{"compound": "La6CoIr2 intermetallic", "space_group": "P21/c, no. 14", "method": "r2SCAN", "electronic DOS at the Fermi energy [per eV per atom]": 1.04}
{"compound": "uranium ruthenium arsenide U4Ru7As6", "space_group": "Im-3m, no. 229", "method": "r2SCAN", "largest spin magnetic moment in an atom-centered sphere [μB]": 1.93, "stabilization energy of the best altermagnetic state over the best competing magnetic state [meV per magnetic atom]": -40}
{"compound": "calcium vanadium tungsten oxide Ca2VWO6", "space_group": "P21/c, no. 14", "method": "r2SCAN+U", "band gap pressure coefficient [meV/GPa]": -19.7, "theoretical V(dE_g/dV) [eV]": 3.11, "theoretical dE_g^dir/d ln V [eV]": 3.80, "volume dependence of the magnetic moment, ∂ln m/∂ln V": 0.38, "bulk modulus (K) [GPa]": 158}
{"compound": "magnesium platinum oxide MgPtO2", "space_group": "Cmmm, no. 65", "method": "r2SCAN", "interband part of Im ε(ω) at a photon energy of 3 eV": 1.2, "interband part of Im ε(ω) at a photon energy of 5 eV": 1.9}
{"compound": "tin(IV) pyrophosphate", "space_group": "P-1, no. 2", "method": "r2SCAN", "EFG V_zz (Sn) [×10²¹ V/m²]": -1.76, "(V_xx − V_yy)/V_zz at the Sn site": 0.34}
{"compound": "scandium gallium tin carbide Sc4GaSnC2", "space_group": "P-6m2, no. 187", "method": "r2SCAN", "interband part of Im ε(ω) at a photon energy of 3 eV": 8.7, "interband part of Im ε(ω) at a photon energy of 5 eV": 7.6}
{"compound": "ZnIn2SeS3", "space_group": "P1", "method": "r2SCAN+rVV10", "bulk modulus B_0 [GPa]": 41}
{"compound": "Y3HfIr4", "space_group": "P4/mmm", "method": "r2SCAN", "Y 4d contribution to N(E_F) in states per eV per Y atom": 0.19, "Hf 5d contribution to N(E_F) in states per eV per Hf atom": 0.38, "Ir 5d contribution to N(E_F) in states per eV per Ir atom": 0.38}
{"compound": "yttrium rhodium silicide Y2RhSi3", "space_group": "P6/mmm, no. 191", "method": "r2SCAN", "shortest Rh–Si bond length [angstrom]": 2.34, "shortest Y–Si bond length [angstrom]": 3.09}
{"compound": "Ba3In2Ga2 intermetallic", "space_group": "C2/m, no. 12", "method": "r2SCAN", "enthalpy of formation [eV atom⁻¹]": -0.54}
{"compound": "La2Cu4Zn3Ga intermetallic", "space_group": "P-4m2, no. 115", "method": "r2SCAN", "absorption cross section per unit volume of a small sphere in water from 400 to 700 nm [μm²/μm³]": 26, "absorption cross section per unit volume of a small sphere in water from 700 to 1350 nm [μm²/μm³]": 3.7}
{"compound": "potassium strontium tungsten oxide K3Sr2WO6", "space_group": "P-1, no. 2", "method": "r2SCAN+U shifted to the HSE06 gap", "refractive index extrapolated to infinite wavelength": 1.92, "high-frequency dielectric constant": 3.70, "RI at 589 nm": 1.89, "birefringence Δn at long wavelengths": 0.061, "birefringence value (Δn) at λ = 589 nm": 0.099, "direct-transition absorption onset at α = 1 × 10⁴ cm⁻¹ [eV]": 1.76}